1. α-cristobalite SiO2(101) with 4.9 single silanols per nm², reaction O-Sb(NMe2)2* + H2O + H2O → O-Sb(NMe2)(OH)* + HNMe2 + H2O (co-reactant's ligand exchange; following O-H* + Sb(NMe2)3 → O-Sb(NMe2)2* + HNMe2; the grafted Sb is bonded to one O of the surface), 1.63 nm² cell: transition-state theory on HSE06-D3(BJ)//r²SCAN+rVV10 (remark: r2SCAN+rVV10 missed its lab check on barriers; the products lie above the transition state) log10 of the rate constant in s⁻¹ from the adsorbed state at 100 °C 5.5, log10 of the rate constant in s⁻¹ from the adsorbed state at 200 °C 6.7, log10 of the rate constant in s⁻¹ from the adsorbed state at 300 °C 7.5, log10 of the rate constant in s⁻¹ from the adsorbed state at 400 °C 8.1
2. bare RuO2(110), reaction NH3 → NH2* + H* (dissociative adsorption), 1.18 nm² cell: transition-state theory on rev-vdW-DF2//r²SCAN+rVV10 (remark: r2SCAN+rVV10 missed its lab check on barriers; its electronic state is in doubt; r2SCAN+rVV10's magnetism here may be an artefact) log10 of the rate constant in s⁻¹ from the adsorbed state at 100 °C 6.7, log10 of the rate constant in s⁻¹ from the adsorbed state at 200 °C 7.8, log10 of the rate constant in s⁻¹ from the adsorbed state at 300 °C 8.6, log10 of the rate constant in s⁻¹ from the adsorbed state at 400 °C 9.2
3. Cl-terminated Si0.5Ge0.5(100)-(2×1) with one Cl per dimer atom, etch step (*Si)GeCl3 → *SiCl + GeCl2(g) (GeCl2 leaving; once the site has reacted with 2 Cl2), at the Ge that starts bonded to Cl at 2.18, Cl at 2.18, Cl at 2.20, Cl at 2.77 and Si at 2.53 Å, whose 2.18 Å bond breaks, whose 2.53 Å bond breaks, 1.22 nm² cell: transition-state theory on rev-vdW-DF2//r²SCAN+rVV10 (remark: r2SCAN+rVV10 missed its lab check on barriers; a lower path may exist; includes the strain of a crowded layer; one random arrangement of the alloy) barrier-crossing rate constant at 25 °C, expressed as log10(k/s⁻¹) 8.3, barrier-crossing rate constant at 250 °C, expressed as log10(k/s⁻¹) 10.3, barrier-crossing rate constant at 600 °C, expressed as log10(k/s⁻¹) 11.4
4. GaAs(110) clean surface, reaction MeOH → OMe* + H* (dissociative adsorption), 1.35 nm² surface cell: transition-state theory on ωB97M-V//r²SCAN+rVV10 (remark: r2SCAN+rVV10 missed its lab check on barriers) log10 of the rate constant in s⁻¹ from the adsorbed state at 400 °C 1.2
5. (111) face of silicon with all top-layer atoms singly terminated by CH3, etch step (*Si)3Si(CH3) + HF(g) + HF(g) → (*Si)3SiF + CH4(g) + HF(g) (HF replacing CH3, with a second HF as the proton's relay), 1.15 nm² surface cell: transition-state theory on HSE06-D3(BJ)//r²SCAN+rVV10 (remark: r2SCAN+rVV10 missed its lab check on barriers; a lower path may exist) log10 of the rate constant in s⁻¹ for reaction from the adsorbed state at 25 °C -24.9, log10 of the rate constant in s⁻¹ for reaction from the adsorbed state at 250 °C -9.4, log10 of the rate constant in s⁻¹ for reaction from the adsorbed state at 600 °C -1.3
6. β-phase Si3N4(0001) at coverages of 6.0 NH2 nm⁻² and 6.0 NH nm⁻², reaction B-N-H* + Ti(NMe2)4 → B-N-Ti(NMe2)3* + HNMe2 (next cycle's ligand exchange; following N-H* + BCl3 → N-BCl2* + HCl and then N-BCl2* + NH3 → N-BCl(NH2)* + HCl and then N-BCl(NH2)* + NH3 → N-B(NH2)2* + HCl; the grafted B is bonded to one NH of the surface), 1.50 nm² supercell: transition-state theory on rev-vdW-DF2//r²SCAN+rVV10 (remark: r2SCAN+rVV10 missed its lab check on barriers) log10 of the rate constant (s⁻¹) for reaction from the adsorbed state at 100 °C 5.3, log10 of the rate constant (s⁻¹) for reaction from the adsorbed state at 200 °C 6.7, log10 of the rate constant (s⁻¹) for reaction from the adsorbed state at 300 °C 7.7, log10 of the rate constant (s⁻¹) for reaction from the adsorbed state at 400 °C 8.3
7. bare Al(111) facet, reaction C5H5* + H* → CpH (ligand's removal by adsorbed hydrogen; following CpH → C5H5* + H*), 1.10 nm² surface cell: transition-state theory on rev-vdW-DF2//r²SCAN+rVV10 (remark: not checked against measurements) log10[k(100 °C)/s⁻¹] 4.1, log10[k(200 °C)/s⁻¹] 5.9, log10[k(300 °C)/s⁻¹] 7.0, log10[k(400 °C)/s⁻¹] 7.9
8. clean wurtzite ZnO(10-10) surface, reaction SiH3* → SiH2* + H* (further dissociation; following SiH3(NiPr2) → SiH3* + NiPr2*; the grafted Si is bonded to one O of the surface), 1.34 nm² surface cell: transition-state theory on HSE06-D3(BJ)//r²SCAN+rVV10 (remark: not checked against measurements) log10[k(100 °C)/s⁻¹] 10.9, log10[k(200 °C)/s⁻¹] 11.1, log10[k(300 °C)/s⁻¹] 11.2, log10[k(400 °C)/s⁻¹] 11.3
9. HfF4(100), ligand transfer F* + Sn(CH3)4 → CH3* + SnF(CH3)3, which hands CH3 to a top Hf atom (originally bonded to 6 F), 1.52 nm² surface cell: transition-state theory on rev-vdW-DF2//r²SCAN+rVV10 (remark: r2SCAN+rVV10 missed its lab check on barriers; the products lie above the transition state) log10 of the rate constant (s⁻¹) from the adsorbed state at 150 °C 5.5, log10 of the rate constant (s⁻¹) from the adsorbed state at 250 °C 6.6, log10 of the rate constant (s⁻¹) from the adsorbed state at 350 °C 7.4
10. Ge(100)-(2×1), with one H on each dimer atom, reaction Ge-H* + TiCl4 → Ge-Cl* + TiHCl3 (ligand's swap with surface hydrogen), 1.28 nm² cell: transition-state theory on HSE06-D3(BJ)//r²SCAN+rVV10 with a ωB97M-V cluster correction (remark: not checked against measurements; the products lie above the transition state) log10 of the rate constant in s⁻¹ from the adsorbed state at 300 °C 2.2, log10 of the rate constant in s⁻¹ from the adsorbed state at 400 °C 3.7
11. 4H-SiC(000-1) with bilayer-height steps and H termination away from the reaction site, reaction SiH2Cl* + H* → SiH2* + HCl(g) (elimination from an adsorbed fragment; the group's Cl leaves with the other site's H, and its Si atom bonds to that site) at an atom of a step's edge and a top atom bonded to it (Si-SiH2Cl and C-H), 2.62 nm² surface cell: transition-state theory on rev-vdW-DF2//r²SCAN+rVV10 (remark: not checked against measurements; the products lie above the transition state) log10[k(1100 °C)/s⁻¹] 3.0, log10[k(1350 °C)/s⁻¹] 4.5, log10[k(1600 °C)/s⁻¹] 5.6
12. hydroxylated m-HfO2(001) slab carrying 7.6 bridging OH groups per square nanometre, reaction O-H* + O-Mg(C5H5)* → (O)2Mg* + CpH (later ligand exchange; following O-H* + MgCp2 → O-Mg(C5H5)* + CpH; the grafted Mg is bonded to two O and one OH of the surface), 1.06 nm² supercell: transition-state theory on RPBE//r²SCAN+rVV10 (remark: r2SCAN+rVV10 missed its lab check on barriers; the products lie above the transition state) lg(k/s⁻¹) for passage through the transition state at 100 °C -2.0, lg(k/s⁻¹) for passage through the transition state at 200 °C 1.0, lg(k/s⁻¹) for passage through the transition state at 300 °C 3.0, lg(k/s⁻¹) for passage through the transition state at 400 °C 4.4
13. β-Ga2O3(010), hydroxylated, terminal OH 5.8 nm⁻², bridging OH 5.8 nm⁻², reaction OH* + H2S → SH* + H2O (surface group's replacement), 1.37 nm² surface cell: transition-state theory on r²SCAN+rVV10 (remark: not checked against measurements; the barrier may be largely the molecule's release from another site; the products lie above the transition state) log10 of the rate constant in s⁻¹ from the adsorbed state at 400 °C 10.4
14. otherwise H-terminated (111) face of diamond, reaction SiH3* → SiH2* + H* (decomposition of an adsorbed fragment; the group's H moves to a surface C atom that is two bonds from its site) at two neighbouring top atoms (C-SiH3 and bare C), 0.88 nm² supercell: transition-state theory on RPBE//r²SCAN+rVV10 (remark: r2SCAN+rVV10 missed its lab check on barriers) lg(k/s⁻¹) for passage through the transition state at 700 °C 10.6, lg(k/s⁻¹) for passage through the transition state at 900 °C 11.0, lg(k/s⁻¹) for passage through the transition state at 1100 °C 11.3
15. θ-TaN(0001), with a full layer of NH in the places of the next N, reaction N-TaCl4* + NH2 → N-TaCl3(NH2)* + Cl (ligand's substitution by a radical; following N-H* + TaCl5 → N-TaCl4* + HCl; the grafted Ta is bonded to one N of the surface), 0.89 nm² surface cell: transition-state theory on RPBE//r²SCAN+rVV10 (remark: not checked against measurements; its electronic state is in doubt; the products lie above the transition state) log10 of the rate constant in s⁻¹ from the adsorbed state at 100 °C 6.4, log10 of the rate constant in s⁻¹ from the adsorbed state at 200 °C 7.7, log10 of the rate constant in s⁻¹ from the adsorbed state at 300 °C 8.5, log10 of the rate constant in s⁻¹ from the adsorbed state at 400 °C 9.1
16. bare W(110) facet, reaction TiCl2* → TiCl* + Cl* (further dissociation; following TiCl4 → TiCl3* + Cl* and then TiCl3* → TiCl2* + Cl*; the grafted Ti is bonded to four W of the surface), 1.13 nm² surface cell: transition-state theory on RPBE//r²SCAN+rVV10 (remark: not checked against measurements) log10[k(100 °C)/s⁻¹] 2.3, log10[k(200 °C)/s⁻¹] 4.5, log10[k(300 °C)/s⁻¹] 5.9, log10[k(400 °C)/s⁻¹] 6.9
17. F-covered bixbyite In2O3(111) with 3.4 F atoms per nm², ligand transfer F* + HCl → Cl* + HF, which hands Cl to a top In atom (originally bonded to 3 O and 3 F), 1.78 nm² surface cell: transition-state theory on HSE06-D3(BJ)//r²SCAN+rVV10 (remark: r2SCAN+rVV10 missed its lab check on barriers; a barrierless path may exist; the reagent may bind far more strongly at the surface's O) log10 of the rate constant (s⁻¹) from the adsorbed state at 150 °C 7.5, log10 of the rate constant (s⁻¹) from the adsorbed state at 250 °C 8.2, log10 of the rate constant (s⁻¹) from the adsorbed state at 350 °C 8.7
18. bare MgO(100), ligand transfer O* + Hacnac → O-H* + acnac* (acnac = 4-iminopent-2-en-2-olate), which hands acnac to a top Mg atom (originally bonded to 5 O), 1.41 nm² cell: transition-state theory on r²SCAN+rVV10 (remark: not checked against measurements; the ligand ends on another atom) log10 of the rate constant (s⁻¹) from the adsorbed state at 150 °C 9.9, log10 of the rate constant (s⁻¹) from the adsorbed state at 250 °C 10.5, log10 of the rate constant (s⁻¹) from the adsorbed state at 350 °C 10.8
19. amorphous Al2O3 with 7.2 F per nm², ligand transfer F* + AlCl3 → Cl* + AlFCl2, which hands Cl to a top Al atom (originally bonded to 2 O and 2 F), 1.11 nm² cell: transition-state theory on RPBE//r²SCAN+rVV10 (remark: r2SCAN+rVV10 missed its lab check on barriers; one patch of a glass that a learned potential made; the barrier may be largely the molecule's release from another site; the products lie above the transition state; the surface is metastable, as it has a lower form) log10 of the rate constant (s⁻¹) from the adsorbed state at 150 °C 1.7, log10 of the rate constant (s⁻¹) from the adsorbed state at 250 °C 3.8, log10 of the rate constant (s⁻¹) from the adsorbed state at 350 °C 5.1